First-principles data

* P42/mnm MgF2(100) on monolayer WS2: r2SCAN+rVV10 (remark: this method missed its lab check) out-of-plane static permittivity of the film's bulk crystal 5.29, bulk-crystal electronic permittivity of the film material in the film's out-of-plane direction 1.96
* AlSb0.3125As0.6875–In0.25Al0.25Ga0.5As0.6875Sb0.3125 heterointerface, (001) orientation, at the in-plane lattice constant of InP: HSE06 + SOC CBO (In0.25Al0.25Ga0.5As0.6875Sb0.3125 − AlSb0.3125As0.6875) -0.302 eV, VBO (AlSb0.3125As0.6875 − In0.25Al0.25Ga0.5As0.6875Sb0.3125) -0.339 eV, theoretical energy gap of AlSb0.3125As0.6875 1.523 eV, theoretical energy gap of In0.25Al0.25Ga0.5As0.6875Sb0.3125 0.882 eV
* c-BN (001)–tantalum carbide interface: r2SCAN with HSE06 band edges (remark: this method failed its lab check) n-type barrier height 2.38 eV, p-type barrier height 3.40 eV
* Fd-3m ScNi2(100) on Fm-3m RbBr(100): r2SCAN+rVV10 shortest film–substrate distance 2.74 Å, interface dipole potential 1.48 eV
* O-terminated diamond (100)–yttrium diboride interface: r2SCAN interface energy -5.23 J m⁻²
* hexagonal nickel arsenide (10-10)/cubic zinc selenide (110): r2SCAN+rVV10 (remark: this method failed a lab check: work of separation) work of separation 0.38 J m⁻²
* Ca2CuO2Br2 (2L): r2SCAN+rVV10 (remark: this method failed a lab check: normal stiffness) layer-breathing force constant per unit area (K_z) 36.8 GPa/nm
* gallium phosphide (100)–ditungsten boride interface: r2SCAN with HSE06 band edges (remark: this method failed its lab check) n-type barrier height 0.77 eV, p-type barrier height 1.46 eV